Computed values

Sn-site Bi (BiSn) (next to 2 Ag, 6 Cu and 4 Ni) in AgCu₄Ni₄Sn₃ (Cm) (1 in 9) was studied in DFT (r2SCAN), where its lattice parameter a equals 13.85 angstrom, its length of lattice vector b equals 3.753 angstrom, its unit-cell parameter c equals 7.814 angstrom, its ⟨d⟩ from the doped site to its 12 NNs equals 2.780 angstrom and its lattice volume change on a per-atom basis equals 1.229 %.
Au3InBi2 (C2/m) was studied in DFT (PBEsol), where its lattice parameter a equals 7.715 angstrom, its length of lattice vector b equals 13.55 angstrom and its unit-cell parameter c equals 5.517 angstrom.
Within DFT (r2SCAN), CaGe₂Pt₄ (P4₂/mnm) is found to have a lattice parameter a of 7.842 angstrom and a unit-cell parameter c of 3.928 angstrom.
Zr-site Nb (NbZr) in Ga₂PtZr₂ (P4/mbm) (1 in 12) was studied in DFT (PBEsol), where its lattice parameter a equals 6.473 angstrom, its unit-cell parameter c equals 4.132 angstrom, its ⟨d⟩ from the doped site to its 15 NNs equals 3.064 angstrom and its lattice volume change on a per-atom basis equals -0.741 %.
Bi₂Sb₄SeTe₈ (P3m1) was studied in r²SCAN+D3(BJ), where its lattice parameter a equals 4.291 angstrom and its unit-cell parameter c equals 30.76 angstrom.
Cu-site Be (BeCu) in chalcopyrite copper indium sulfide (1 in 8) was studied in DFT (r2SCAN), where its lattice parameter a equals 5.527 angstrom, its unit-cell parameter c equals 11.08 angstrom, its ⟨d⟩ from the doped site to its 4 NNs equals 2.148 angstrom and its lattice volume change on a per-atom basis equals -0.252 %.
Ni-site vanadium (8-fold site) in Ni₅Si₃ (P6₃/mcm) (1 in 20) was studied in DFT (r2SCAN), where its lattice parameter a equals 6.663 angstrom, its unit-cell parameter c equals 4.710 angstrom, its ⟨d⟩ from the doped site to its 8 NNs equals 2.400 angstrom and its lattice volume change on a per-atom basis equals 1.827 %.
Ga-site Hg (HgGa) (next to 1 Ga and 3 Ir) in Ga₃IrSc₃ (C2/m) (1 in 18) was studied in DFT (r2SCAN), where its lattice parameter a equals 10.18 angstrom, its length of lattice vector b equals 3.939 angstrom, its unit-cell parameter c equals 13.90 angstrom, its ⟨d⟩ from the doped site to its 4 NNs equals 2.728 angstrom and its lattice volume change on a per-atom basis equals 0.801 %.
Cl₂CsF₂K (I4mm) was studied in DFT (r2SCAN), where its lattice parameter a equals 4.016 angstrom and its unit-cell parameter c equals 19.17 angstrom.
N-site O (ON) (next to 2 Nb and 4 W) in CN₂NbW₂ (Amm2) (10% O) was studied in DFT (r2SCAN), where its lattice parameter a equals 2.861 angstrom, its length of lattice vector b equals 2.920 angstrom, its unit-cell parameter c equals 15.13 angstrom, its ⟨d⟩ from the doped site to its 6 NNs equals 2.256 angstrom and its lattice volume change on a per-atom basis equals 0.392 %.
HfPd9Zn2 (P4/mmm) was studied in DFT (r2SCAN), where its lattice parameter a equals 3.924 angstrom and its unit-cell parameter c equals 11.68 angstrom.
Within hybrid DFT (HSE06), O-site P (PO) (4-fold site) in monoclinic Ba₂BiO₆Ta (1 in 18) is found to have a lattice parameter a of 10.78 angstrom, a length of lattice vector b of 6.187 angstrom, a unit-cell parameter c of 6.143 angstrom, an average nearest-neighbor distance at the doped site of 2.628 angstrom and a lattice volume change on a per-atom basis of 7.674 %.
Within DFT (r2SCAN), Ga-site Sn (SnGa) (next to 3 Cu and 3 Ni) in CuGa₂Ni₃Zr₂ (P3m1) (1 in 8) is found to have a lattice parameter a of 4.121 angstrom, a unit-cell parameter c of 8.038 angstrom, a ⟨d⟩ from the doped site to its 6 NNs of 2.554 angstrom and a lattice volume change on a per-atom basis of 1.354 %.
Cr-site Ni (NiCr) in AlCrGa₂O₆ (R3) (1 in 4) was studied in DFT (r2SCAN), where its lattice parameter a equals 4.926 angstrom, its unit-cell parameter c equals 13.34 angstrom, its ⟨d⟩ from the doped site to its 6 NNs equals 2.016 angstrom and its lattice volume change on a per-atom basis equals -0.314 %.
Zn-site Ge (GeZn) in Cu₂ZnSiSe₄ (copper zinc silicon selenide) (Pmn2₁) (1 in 4) was studied in hybrid DFT (HSE06), where its lattice parameter a equals 8.012 angstrom, its length of lattice vector b equals 6.773 angstrom, its unit-cell parameter c equals 6.459 angstrom, its ⟨d⟩ from the doped site to its 4 NNs equals 2.683 angstrom and its lattice volume change on a per-atom basis equals 1.758 %.
Within DFT (r2SCAN), HfNbO₆Pb₂ (I4mm) is found to have a lattice parameter a of 5.809 angstrom and a unit-cell parameter c of 8.183 angstrom.